First-principles data

Si0.56C0.099N0.341:H glass (9 at.% H, mass density 2.381 g cm⁻³); r²SCAN with HSE06's shift (remark: a learned potential made the glass; this method failed a lab check: refractive index); n at 633 nm 2.528
Si–Se glass (12 at.% Si and 88 at.% Se); r²SCAN+rVV10 (remark: a learned potential made the glass); clamped-ion relative permittivity 6.27; total static dielectric constant 7.73
Ge–As–Se glass (32 at.% Ge, 28 at.% As and 40 at.% Se); r²SCAN with HSE06's shift (remark: a learned potential made the glass); n at 1550 nm 3.203
titanium lead oxide glass (Pb/(Ti+Pb) = 0.39); r²SCAN+rVV10 (remark: a learned potential made the glass; this method failed its lab check; its conductivities tend to be low); Allen–Feldman thermal conductivity κAF at T = 600 K 0.816 W m-1 K-1
bismuth lead zinc oxide glass (Pb/(Bi+Pb+Zn) = 0.24, Zn/(Bi+Pb+Zn) = 0.13); r²SCAN+rVV10 (remark: a learned potential made the glass; the cells have voids; this method failed its lab check; its conductivities tend to be low); Allen–Feldman thermal conductivity κAF at T = 600 K 0.435 W m-1 K-1
Ge–Te–Se–S glass (18 at.% Ge, 27 at.% Te, 29 at.% Se and 26 at.% S); r²SCAN+rVV10 (remark: a learned potential made the glass); harmonic specific heat at 100 K 0.210 kJ/(kg K); harmonic specific heat at 150 K 0.252 kJ/(kg K); harmonic specific heat at 200 K 0.274 kJ/(kg K); harmonic specific heat at 250 K 0.287 kJ/(kg K); harmonic specific heat at 300 K 0.295 kJ/(kg K); harmonic specific heat at 400 K 0.304 kJ/(kg K)
B0.652C0.185N0.163:H glass (8 at.% H, mass density 2.468 g cm⁻³); r²SCAN+rVV10 (remark: a learned potential made the glass; this method failed its lab check; its conductivities tend to be low); Allen–Feldman thermal conductivity κAF at T = 100 K 0.461 W m-1 K-1; Allen–Feldman thermal conductivity κAF at T = 150 K 0.832 W m-1 K-1; Allen–Feldman thermal conductivity κAF at T = 200 K 1.18 W m-1 K-1; Allen–Feldman thermal conductivity κAF at T = 250 K 1.47 W m-1 K-1; Allen–Feldman thermal conductivity κAF at T = 400 K 2.05 W m-1 K-1; Allen–Feldman thermal conductivity κAF at T = 500 K 2.27 W m-1 K-1
amorphous Sb25Ge10Se55Te10; r²SCAN+rVV10 (remark: a learned potential made the glass); average Ge Born effective charge Z* 2.54 e; average Sb Born effective charge Z* 3.12 e; average Se Born effective charge Z* -1.79 e; average Te Born effective charge Z* -0.52 e
lanthanum silicon yttrium titanium oxide glass (Si/(La+Si+Y+Ti) = 0.4, Y/(La+Si+Y+Ti) = 0.1, Ti/(La+Si+Y+Ti) = 0.08); a learned potential; mass density (ρ) 4.577 g/cm3; number density 68.585 atoms/nm³; average coordination number of the cations 5.772
Ni–Si–B glass (54 at.% Ni, 34 at.% Si and 12 at.% B); r²SCAN (remark: a learned potential made the glass; this method failed its lab check); κ_tot(300 K) 4.52 W m-1 K-1; thermal conductivity due to electrons at 300 K 3.78 W m-1 K-1; vibrational thermal conductivity κ_vib (300 K) 0.74 W m-1 K-1
amorphous Fe73B22W5; r²SCAN (remark: a learned potential made the glass; this method failed its lab check); vibrational thermal conductivity κ_vib (300 K) 0.81 W m-1 K-1
Ge–Si–Te glass (34 at.% Ge, 35 at.% Si and 31 at.% Te); r²SCAN+rVV10 (remark: a learned potential made the glass); harmonic specific heat at 100 K 0.197 kJ/(kg K); harmonic specific heat at 150 K 0.246 kJ/(kg K); harmonic specific heat at 200 K 0.276 kJ/(kg K); harmonic specific heat at 250 K 0.294 kJ/(kg K); harmonic specific heat at 300 K 0.305 kJ/(kg K); harmonic specific heat at 400 K 0.318 kJ/(kg K)